Computed values

[rev-vdW-DF2] the reaction CH3OH* → CH3* + OH* on Ru(0001) precovered with 1.9 (EtCp) per nm², 1.59 nm² cell (remark: not checked against measurements): reaction energy (each species adsorbed separately) = -0.82 eV